DFT results

[r²SCAN+rVV10] (100)-oriented ZnIn2S4 surface [#82]: depth of the valence band maximum below the vacuum level in semilocal DFT = 7.23 eV, electron affinity χ from a semilocal functional = 5.19 eV
[VASP (PBEsol)] GaP, doped with 10^17.25 cm⁻³ Be, grown at 750 °C with anion share 0.2 (remark: an upper limit): decimal logarithm of the compensation charge density in cm⁻³ = 12
[r2SCAN] MgAl2GeAs4 [#82]: V/N = 23.7 Å³/atom
[our DFT code (PBEsol)] AlN: AlN with 1 C, 2 Sc and 1 H added, and 2 Al and 1 N removed, in charge state +1, structure 41a9af: energy relative to the initial configuration = 0.74 eV
[r2SCAN] Rh3SnSi2 [#63]: V/N = 15.7 Å³/atom
[r²SCAN+rVV10] BeInF5 [P-1], (01-1) surface, against: InP: depth of the valence band maximum below the vacuum level in semilocal DFT = 11.10 eV, electron affinity χ from a semilocal functional = 4.87 eV
[r²SCAN+rVV10] YNi4In [F-43m]: ΔHf = -0.37 eV atom⁻¹
[r²SCAN, against HSE06's band edges] Na2Pt2O3 [#92], substitutional N impurity at the O site: acceptor transition level relative to the valence band maximum = 0.70 eV, deepest defect level measured from the nearest band edge = 0.70 eV
[PBE] BaAu2 [#191]: ΔHf = -0.76 eV atom⁻¹
[RPBE] (001)-oriented LaFe2Si2 surface [#139]: ΔE‡(NH3* dissociation, RPBE) = 0.77 eV, dissociative adsorption barrier of gas-phase NH3 (RPBE) = 0.37 eV, E_ads(dissociated NH3, adjacent fragments, RPBE) = -0.37 eV, NH3 dissociation TS energy (RPBE) = 0.37 eV, DFT-RPBE adsorption energy Ead of molecularly adsorbed NH3 = -0.41 eV
[r2SCAN] PaIr3B2 [#191]: ΔHf = -0.18 eV atom⁻¹
[our DFT code (PBE)] Rh3Au/Os(0001) at −2% strain, 110 °C, 10000 Pa: minimum exchange energy with the second layer = 0.74 eV, O + H barrier height = 1.14 eV, cleaning time (log10 of the value in seconds) = 0.57
[r2SCAN] SmCo2B2 [#15]: ρ_calc = 7.96 g/cm^3, N(EF) = 0.532 per eV per atom
[PET-MAD] (100)-oriented MgPtSi surface [#62]: machine learning force field (MLFF) energy of nondissociative CH4 adsorption at MLFF-relaxed geometries = -0.21 eV, dissociative adsorption energy of CH4 with fragments on neighboring sites, relaxed and evaluated with a machine-learned potential = 0.64 eV
[r2SCAN] CuI [R3m]: ρ_calc = 5.83 g/cm^3, energy above the convex hull of competing phases = 30 meV/atom, E_coh = 2.76 eV atom⁻¹; vs experiment: CuI (F-43m): density 5.63 g/cm³ (298 K), cohesive energy 123 kcal/mol (four-coordinate structure)
[our DFT code (r²SCAN)] aluminum-doped 4H-SiC with a doping concentration of 10^20.7 cm⁻³, grown at 2200 °C, an anion share of 1 and a hydrogen pressure of 10^−1 bar (remark: hydrogen from H2 or its compound with the anion, whichever gives it the lower chemical potential): log₁₀ of the free-hole density nh in cm⁻³ = 20.70, acceptor binding energy = 0.160 eV, supersaturation in energy terms = 0.0489 eV
[r²SCAN+rVV10] SrTh4Co3Ni [#59]: net spin moment = 0.00 μB per atom
[RPBE] (0001)-oriented YPt6B2 surface [#166]: ΔE_C (RPBE) = 3.62 eV, ΔE_ads(CH3) at the RPBE level = 0.70 eV, RPBE-calculated ΔE_ads(C) − ΔE_ads(CH3) = 2.92 eV
[PBE] LiPt2Al [#225]: ΔHf = -0.94 eV atom⁻¹
[r2SCAN] K2NaAlP2 [#72]: ΔHf = -0.71 eV atom⁻¹
[VASP (PBEsol with hybrid band edges)] crystal of WSe2 with niobium doping of 10^17.1 per cm³, thermally annealed at 425 °C following 600 °C growth at anion share 0.3 under hydrogen at 10^−3.5 bar (remark: an upper limit): decimal logarithm of the compensation charge density in cm⁻³ = 12
[BEEF-vdW against the same mixture] YScAu2 [#225], compare: mixture: BEEF-vdW decomposition energy ΔEd (compound minus competing-phase mixture) = 25 meV/atom
[the study of adsorption in BEEF-vdW (on RPBE's structures)] (001)-oriented LaCuBi2 surface [#129]: standard deviation of the hydrogen adsorption energy over the BEEF-vdW ensemble = 0.08 eV
[r2SCAN] tau-MnAl: ΔHf = -0.32 eV atom⁻¹; vs experiment: MnAl (phase not stated): formation enthalpy -43.4 kJ/mol